## Sr2Ca4La [P3m1]
HISS results
density of states within about 0.4 eV of the Fermi energy: 1.053 states/eV per atom

## VNiP [P-62m]
DFT-HSE06 results
density of states within about 0.4 eV of the Fermi energy: 0.466 states/eV per atom